Computed values

Q: What does PBE0-D3(BJ)/SMD//B3LYP-D4 with no outer waters and a literature proton hydration energy give for the aqueous acid–base equilibrium [WO2F2(H2O)2] ⇌ H⁺ + [WO2F2(OH)(H2O)]⁻ (remark: the same calculation in ωB97M-V/SMD missed its lab check; the method's mean absolute error on like measurements is 4.1 log units)?
A: The pKa at 25 °C is 0.4.

Q: What does r2SCAN-D4/SMD//B3LYP-D4 with no outer waters and a literature proton hydration energy give for H⁺ release by C2H5N4⁺ in water to form its conjugate base C2H4N4 (ligand, in any protonation state: 3-amino-1,2,4-triazole) (remark: the same calculation in ωB97M-V/SMD missed its lab check; the method's mean absolute error on like measurements is 3.4 log units)?
A: The pKa at 25 °C is 4.1.

Task: estimate the r2SCAN-D4/SMD//B3LYP-D4 with no outer waters and a literature proton hydration energy result for H⁺ release from aqueous [PbF(H2O)3]⁺ to form dissolved [PbF(OH)(H2O)2] (remark: the same calculation in ωB97M-V/SMD missed its lab check; the method's mean absolute error on like measurements is 4.0 log units).
Answer: pKa at 25 °C 8.5

Q: What does ωB97M-V/SMD//B3LYP-D4 with no outer waters and a literature proton hydration energy give for the aqueous equilibrium [Ti(H2O)7]⁴⁺ ⇌ [Ti(OH)(H2O)5]³⁺ + H2O + H⁺ (remark: this method missed its lab check; the method's mean absolute error on like measurements is 4.1 log units)?
A: The pKa at 25 °C is -25.8 and the standard Gibbs energy of reaction at 25 °C is -147.4 kJ/mol.

Task: estimate the PBE0-D3(BJ)/SMD//B3LYP-D4 with no outer waters and a literature proton hydration energy result for H⁺ release from aqueous [Co(C2H4NO2)(H2O)4]⁺ to form dissolved [Co(C2H4NO2)(OH)(H2O)3] (ligand, in any protonation state: glycinate) (remark: the same calculation in ωB97M-V/SMD missed its lab check; the method's mean absolute error on like measurements is 4.1 log units).
Answer: pKa at 25 °C 13.0

Task: estimate the ωB97M-V/SMD//B3LYP-D4 with 12 explicit outer waters result for the aqueous equilibrium [Al(C2H7O7P2)(H2O)4]²⁺ + H2O ⇌ [Al(C2H6O7P2)(H2O)5]⁺ + H⁺ (ligand, in any protonation state: 1-hydroxyethane-1,1-diphosphonate) (remark: this method missed its lab check; the method's mean absolute error on like measurements is 1.6 log units).
Answer: pKa at 25 °C -0.2 and standard Gibbs energy of reaction at 25 °C -1.2 kJ/mol

Task: estimate the r2SCAN-D4/SMD//B3LYP-D4 with 12 explicit outer waters result for the aqueous equilibrium [MoO3(OH)]⁻ ⇌ [MoO4]²⁻ + H⁺ (remark: the same calculation in ωB97M-V/SMD missed its lab check; the method's mean absolute error on like measurements is 2.6 log units).
Answer: pKa at 25 °C 3.5

Task: estimate the PBE0-D3(BJ)/SMD//B3LYP-D4 with no outer waters and a literature proton hydration energy result for the reaction [In(H2PO4)(H2O)5]²⁺ ⇌ [In(HPO4)(H2O)5]⁺ + H⁺ in aqueous solution (ligand, in any protonation state: phosphate) (remark: the same calculation in ωB97M-V/SMD missed its lab check; the method's mean absolute error on like measurements is 4.1 log units).
Answer: pKa at 25 °C 1.2

Q: What does ωB97M-V/SMD//B3LYP-D4 with 12 explicit outer waters give for the reaction [Co(H2O)6]²⁺ ⇌ [Co(OH)(H2O)5]⁺ + H⁺ in aqueous solution (remark: this method missed its lab check; the method's mean absolute error on like measurements is 1.6 log units)?
A: The pKa at 25 °C is 7.7 and the standard Gibbs energy of reaction at 25 °C is 43.7 kJ/mol.

Task: estimate the LC-ωPBE-D3(BJ)/SMD//B3LYP-D4 with no outer waters and a literature proton hydration energy result for the dissociation of [Ga(NH3)3(H2O)3]³⁺ into [Ga(NH3)3(OH)(H2O)2]²⁺ and H⁺ in water (remark: the same calculation in ωB97M-V/SMD missed its lab check; the method's mean absolute error on like measurements is 4.1 log units).
Answer: pKa at 25 °C 0.8

Task: estimate the r2SCAN-D4/SMD//B3LYP-D4 with 12 explicit outer waters result for the reaction [AlF(H2O)5]²⁺ ⇌ [AlF(OH)(H2O)4]⁺ + H⁺ in aqueous solution (remark: the same calculation in ωB97M-V/SMD missed its lab check; the method's mean absolute error on like measurements is 2.6 log units).
Answer: pKa at 25 °C 3.9

Task: estimate the LC-ωPBE-D3(BJ)/SMD//B3LYP-D4 with no outer waters and a literature proton hydration energy result for the formation of [B(O2)(OH)3]²⁻(aq) and H⁺(aq) from [B(HO2)(OH)3]⁻(aq) (ligand, in any protonation state: peroxide) (remark: the same calculation in ωB97M-V/SMD missed its lab check; the method's mean absolute error on like measurements is 4.1 log units).
Answer: pKa at 25 °C 25.4

Task: estimate the ωB97M-V/C-PCM//B3LYP-D4 with no outer waters and a literature proton hydration energy result for the dissociation CH3N5 ⇌ CH2N5⁻ + H⁺ in water (ligand, in any protonation state: 5-aminotetrazolate) (remark: the same calculation in ωB97M-V/SMD missed its lab check).
Answer: pKa at 25 °C 7.2

Q: What does ωB97M-V/SMD//B3LYP-D4 with no outer waters and a literature proton hydration energy give for the dissociation of aqueous [Si(C2HO4)(OH)3(H2O)] into [Si(C2O4)(OH)3]⁻, H⁺ and H2O (ligand, in any protonation state: oxalate) (remark: this method missed its lab check; the method's mean absolute error on like measurements is 4.1 log units)?
A: The pKa at 25 °C is -8.0 and the standard Gibbs energy of reaction at 25 °C is -45.5 kJ/mol.

Task: estimate the LC-ωPBE-D3(BJ)/SMD//B3LYP-D4 with no outer waters and a literature proton hydration energy result for the aqueous reaction of [SbF(OH)3]⁻ with H2O to give [SbF(OH)4]²⁻ and H⁺ (remark: the same calculation in ωB97M-V/SMD missed its lab check; the method's mean absolute error on like measurements is 4.1 log units).
Answer: pKa at 25 °C 27.6

Q: What does ωB97M-V/SMD//B3LYP-D4 with no outer waters and a literature proton hydration energy give for the dissociation equilibrium [Sn(C3H4N2)(H2O)3]²⁺ ⇄ H⁺ + [Sn(C3H4N2)(OH)(H2O)]⁺ + H2O in aqueous medium (ligand, in any protonation state: imidazole) (remark: this method missed its lab check; the method's mean absolute error on like measurements is 4.1 log units)?
A: The pKa at 25 °C is -1.1 and the standard Gibbs energy of reaction at 25 °C is -6.3 kJ/mol.

Q: What does r2SCAN-D4/SMD//B3LYP-D4 with no outer waters and a literature proton hydration energy give for the aqueous equilibrium [Cu(C3H4N2)(H2O)5]²⁺ ⇌ [Cu(C3H4N2)(OH)(H2O)3]⁺ + H2O + H⁺ (ligand, in any protonation state: pyrazole) (remark: the same calculation in ωB97M-V/SMD missed its lab check; the method's mean absolute error on like measurements is 4.0 log units)?
A: The pKa at 25 °C is 4.2.

Task: estimate the PBE0-D3(BJ)/SMD//B3LYP-D4 with no outer waters and a literature proton hydration energy result for the aqueous deprotonation with ligand loss [Cu(C2H4NO2)(H2O)4]⁺ → [Cu(C2H4NO2)(OH)(H2O)2] + H2O + H⁺ (ligand, in any protonation state: glycinate) (remark: the same calculation in ωB97M-V/SMD missed its lab check; the method's mean absolute error on like measurements is 4.1 log units).
Answer: pKa at 25 °C 7.8

Task: estimate the DLPNO-CCSD(T)/CBS//B3LYP-D4 plus ωB97M-V/SMD solvation with no outer waters and a literature proton hydration energy result for the aqueous equilibrium [Sc(NH3)(H2O)7]³⁺ ⇌ [Sc(NH3)(OH)(H2O)4]²⁺ + 2 H2O + H⁺ (remark: the same calculation in ωB97M-V/SMD missed its lab check; the method's mean absolute error on like measurements is 4.4 log units).
Answer: pKa at 25 °C -3.3

Task: estimate the PBE0-D3(BJ)/SMD//B3LYP-D4 with no outer waters and a literature proton hydration energy result for the aqueous equilibrium [Cu(C3H4N2)(H2O)3]⁺ ⇌ [Cu(C3H4N2)(OH)] + 2 H2O + H⁺ (ligand, in any protonation state: pyrazole) (remark: the same calculation in ωB97M-V/SMD missed its lab check; the method's mean absolute error on like measurements is 4.1 log units).
Answer: pKa at 25 °C 6.5

Task: estimate the PBE0-D3(BJ)/SMD//B3LYP-D4 with no outer waters and a literature proton hydration energy result for the aqueous deprotonation with ligand loss [VOCl(H2O)4]⁺ → [VOCl(OH)(H2O)2] + H2O + H⁺ (remark: the same calculation in ωB97M-V/SMD missed its lab check; the method's mean absolute error on like measurements is 4.1 log units).
Answer: pKa at 25 °C 1.2

Task: estimate the ωB97M-V/SMD//B3LYP-D4 with 12 explicit outer waters result for the aqueous equilibrium [TiF(OH)3(H2O)2] ⇌ [TiF(OH)4(H2O)]⁻ + H⁺ (remark: this method missed its lab check; the method's mean absolute error on like measurements is 1.6 log units).
Answer: pKa at 25 °C 5.5 and standard Gibbs energy of reaction at 25 °C 31.3 kJ/mol

Task: estimate the r2SCAN-D4/SMD//B3LYP-D4 with 12 explicit outer waters result for the aqueous equilibrium [Sc(H2O)7]³⁺ ⇌ [Sc(OH)(H2O)5]²⁺ + H2O + H⁺ (remark: the same calculation in ωB97M-V/SMD missed its lab check; the method's mean absolute error on like measurements is 2.6 log units).
Answer: pKa at 25 °C 0.4

Task: estimate the LC-ωPBE-D3(BJ)/SMD//B3LYP-D4 with no outer waters and a literature proton hydration energy result for the aqueous acid–base equilibrium [CoF3(H2O)3] ⇌ H⁺ + [CoF3(OH)(H2O)2]⁻ (remark: the same calculation in ωB97M-V/SMD missed its lab check; the method's mean absolute error on like measurements is 4.1 log units; a species may have a lower form).
Answer: pKa at 25 °C 8.0